r2SCAN+rVV10 run on α-cristobalite SiO2(101) with an F coverage of 4.9 nm⁻², etch step (*O)2SiF2 + F(g) → (*O)SiF3 + *O• (F• breaking the Si-O back bond, from the Si side; once the site has reacted with 1 HF), lateral cell area of 1.63 nm² (remark: not checked against measurements; a structure isn't fully relaxed) finished: E_ads before reaction (negative = bound) = -0.37 eV